tetragonal HfW3N2 in No. 99, C incorporated on the N sublattice (next to 4 Hf and 2 W), sublattice concentration 1/8
functional: AM05
remark: doubtful: it includes the strain energy of another functional's geometry
substitution energy: 1.87 eV

trigonal NaSr2Ta3O9 in No. 164, neutral Sr-on-Ta antisite defect (site 1 of 2), periodic cell with 45 atoms
functional: MS0
remark: doubtful: the average over energy may be far from the value at the Fermi level itself, and can even change the other way
density of states within about 0.4 eV of the Fermi level: 0.134 states/eV per atom

monoclinic Zr3Ta2C5 in No. 12, (100) facet, film thickness 4.7 Å
functional: HSEsol
density of states within about 0.2 eV of the Fermi level: 0.689 states/eV per atom

tetragonal LaScGa2 in No. 123
functional: DFT-r2SCAN
lattice constant a: 3.550 Å
lattice constant c: 7.123 Å

hexagonal Na3Sr3P2Sb in No. 189
functional: MACE-MPA-0+D3(BJ) (machine-learned potential)
bulk modulus: 40 GPa

AuSnBi2 in Pmmn
functional: DFT-PBEsol
energy of formation: -0.01 eV/atom

In5GaP3Sb3 in P3m1, Sn substituting for Sb (site 1 of 3), 1 in 9
functional: DFT-HSE06
calculated gap between filled and empty levels: 0.000 eV

monoclinic NbMoS3Se in No. 8
functional: r2SCAN+rVV10
density of states within about 0.4 eV of the Fermi level: 0.336 states/eV per atom
spin polarisation near the Fermi level: 1.46 %
largest spin moment on one atom: 0.271 μB